First-principles data

transition-state theory on HSE06-D3(BJ)//r2SCAN+rVV10 predicts that the reaction H* + H* → H2(g) (recombinative desorption) at the two atoms of one dimer (Si-H and Si-H) on otherwise clean Si(001)-2×1, calculated in a cell of four dimers (1.18 nm² cell) (remark: r2SCAN+rVV10 missed its lab check on barriers) has a base-10 logarithm of the barrier-crossing rate constant in s⁻¹ at 400 °C of -4.2, a base-10 logarithm of the barrier-crossing rate constant in s⁻¹ at 600 °C of -0.2, a base-10 logarithm of the barrier-crossing rate constant in s⁻¹ at 800 °C of 2.4 and a base-10 logarithm of the barrier-crossing rate constant in s⁻¹ at 1000 °C of 4.2.